Computed values

Crystal, Space group, System, Method, Remark, Result
trigonal SnBiSbO6, P-31c, W on the Sb site, HSE06 hybrid DFT, further charges may be stable, (+1/0) level relative to the valence band maximum 2.52 eV; (+1/0) level's depth below the conduction band minimum 0.92 eV; (0/-1) level relative to the valence band maximum 3.18 eV; (0/-1) level's depth below the conduction band minimum 0.26 eV
trigonal GaInBaF6, P3m1, "O on the F site, 3d site at (0.83, 0.17, 0.47)", r²SCAN with HSE06 band edges, -, (+1/-1) level relative to the valence band maximum 1.53 eV; (+1/-1) level's depth below the conduction band minimum 3.28 eV
monoclinic HfO2, -, Mg at an interstitial site, r²SCAN with HSE06 band edges, further charges may be stable, (+2/+1) level relative to the valence band maximum 4.82 eV; (+2/+1) level's depth below the conduction band minimum 0.87 eV
NaRhZrO4, Imma, Al on Zr's site, HSE06 hybrid DFT, further charges may be stable, (0/-1) level relative to the valence band maximum 0.44 eV; (0/-1) level's depth below the conduction band minimum 2.64 eV
rhombohedral IrY3O6, R-3, "F on the O site, 18f site at (0.04, 0.21, 0.4)", r²SCAN with HSE06 band edges, -, (+1/0) level relative to the valence band maximum 1.85 eV; (+1/0) level's depth below the conduction band minimum 2.00 eV; (0/-1) level relative to the valence band maximum 1.88 eV; (0/-1) level's depth below the conduction band minimum 1.97 eV
orthorhombic RhLaO3, Pnma, Mg on the La site, r²SCAN with HSE06 band edges, -, (0/-1) level relative to the valence band maximum 0.06 eV; (0/-1) level's depth below the conduction band minimum 2.08 eV
β-Si3N4, -, P on the Si site adjacent to Ti on the Si site, r2SCAN meta-GGA, -, (+1/0) level relative to the valence band maximum 2.45 eV; (0/-2) level relative to the valence band maximum 3.72 eV
tetragonal YBiP2O8, I-4m2, native Bi interstitial, r²SCAN with HSE06 band edges, further charges may be stable, (0/-1) level relative to the valence band maximum 4.07 eV; (0/-1) level's depth below the conduction band minimum 2.17 eV; (-1/-2) level relative to the valence band maximum 5.07 eV; (-1/-2) level's depth below the conduction band minimum 1.18 eV; (-2/-3) level relative to the valence band maximum 5.15 eV; (-2/-3) level's depth below the conduction band minimum 1.09 eV